Calculations on Al2O6Se [Pnnm, no. 58] with HSE06 hybrid DFT yield a calculated band gap of 4.82 eV.

Calculations on AgO4Ra2Sc [P4/mmm, no. 123] with HSE06 hybrid DFT yield a calculated band gap of 3.27 eV.